Simulation summary

[r²SCAN+rVV10] Y2Te5O13 (P-1): volume per atom = 15 Å³ per atom
[r2SCAN meta-GGA] Sr₂CuAu₃Ge₄ (P-4m2): volume per atom = 21 Å³ per atom
[r²SCAN+rVV10] La₂YInN (P4/mmm): volume per atom = 25 Å³ per atom
[r2SCAN meta-GGA] RbNaMgO₂ (C2/c): volume per atom = 16 Å³ per atom